Simulation summary

PBE gives CuAl2-type Ta2Ni (I4/mcm) a near-Fermi-level density of states (DOS, window half-width ≈ 0.2 eV) of 1.010 states/eV per atom. PBEsol gives Fe2 Mn1 Ni3 (Pmmm) a near-Fermi-level density of states (DOS, window half-width ≈ 0.2 eV) of 1.037 states/eV per atom, a spin polarization ratio near the Fermi energy of 25.10 % and a largest atomic spin magnetic moment of 2.511 Bohr magnetons. PW91 gives the (010) face of Ba1 Co1 Ge2 Mn1 (Fdd2) (5.3 Å slab) (remark: doubtful) a near-Fermi-level density of states (DOS, window half-width ≈ 0.2 eV) of 0.517 states/eV per atom and a spin polarization ratio near the Fermi energy of 23.76 %. PBE predicts that the (11-20) surface of Au2InSnSb2 (R3m) (9.7 Å film) (remark: doubtful) has a near-Fermi-level density of states (DOS, window half-width ≈ 0.2 eV) of 0.490 states/eV per atom. r²SCAN+rVV10 gives a two-dimensional (2D) nanosheet of ordered HfS0.5Se0.5Te (Cm) (1L) (remark: doubtful) a near-Fermi-level density of states (DOS, window half-width ≈ 0.2 eV) of 0.130 states/eV per atom. LDA gives the (110) face of Mo (Im-3m) (11.0 Å slab) a near-Fermi-level density of states (DOS, window half-width ≈ 0.2 eV) of 0.823 states/eV per atom. PBE+D3(BJ) gives Pt1 Se4 Sn1 (C2/m) a near-Fermi-level density of states (DOS, window half-width ≈ 0.2 eV) of 0.126 states/eV per atom. PBEsol predicts that Ag1 Al2 Ni1 Ru1 (I4mm) has a near-Fermi-level density of states (DOS, window half-width ≈ 0.2 eV) of 0.382 states/eV per atom, a G_Hill of 82.83 GPa, a VRH Young's modulus of 213.0 GPa, a C11 of 264.7 GPa, a C12 of 121.6 GPa and a C13 of 126.4 GPa. PBE predicts that the (11-20) face of C1 Mo1 Ti1 (P3m1) (6.0 Å slab) has a near-Fermi-level density of states (DOS, window half-width ≈ 0.2 eV) of 0.916 states/eV per atom. r²SCAN+D4 gives the (11-20) face of As1 Sb1 (R3m) (18.3 Å slab) a near-Fermi-level density of states (DOS, window half-width ≈ 0.2 eV) of 0.170 states/eV per atom. PBEsol predicts that Al2 Ni1 Ru1 (P4/mmm) has a near-Fermi-level density of states (DOS, window half-width ≈ 0.2 eV) of 0.353 states/eV per atom, an average v_F of 5.278 10⁵ m/s, a G_Hill of 107.3 GPa, a VRH Young's modulus of 271.4 GPa, a C11 of 299.6 GPa and a C12 of 141.6 GPa. rev-vdW-DF2 gives Co1 Fe1 Te2 (P-4m2) a near-Fermi-level density of states (DOS, window half-width ≈ 0.2 eV) of 0.693 states/eV per atom, an average v_F of 2.845 10⁵ m/s, a G_Hill of 26.32 GPa, a VRH Young's modulus of 64.56 GPa, a C11 of 101.0 GPa and a C12 of 34.66 GPa.